Task: estimate the r2SCAN+rVV10 result for a surface Ga atom (bonded to 3 O, and to Cl of the adsorbate; level with the adsorbate-free surface's top heavy atom; one of 2 alike) beside intact adsorbed HfCl4 on bare β-Ga2O3(010) (coverage 0.73 per nm²) (remark: the surface is metastable, as it has a lower form; at best metastable, as a reacted form is lower; a bond of the surface opens).
Answer: shortest Ga–O bond length 1.82 Å, maximum Ga–O bond length 1.88 Å and Ga(surface)-Cl(adsorbate) bond distance 2.27 Å